Simulation summary

| Crystal | Symmetry | Theory | Magnetic moment [μB per atom] |
|---|---|---|---|
| YLa | P6_3/mmc | r2SCAN | 0.0 |
| Pd15CoSe32 | P-1 | r2SCAN | 0.1 |
| In5AgSe8 | P-42m | r2SCAN+rVV10 | 0.0 |
| Ga16Cu16Te16SeS15 | P1 | r2SCANh | 0.0 |
| Al53GaN54 | R3 | r2SCAN | 0.0 |
| ScZr2N | P63/mmc | r2SCAN | 0.0 |
| InZnAsSe | R3m | HSE06+D3 | 0.0 |
| HgCa7Ge16O40 | P1 | HSE06 | 0.0 |
| ScHf3N4 | Cmmm | r2SCAN | 0.0 |
| Sn15HfCa8O40 | Cm | HSE06 | 0.0 |
| HfLa4N5 | I4 | r2SCAN | 0.0 |
| CoAg7Sb8S8 | P1 | r2SCAN+rVV10 | 0.0 |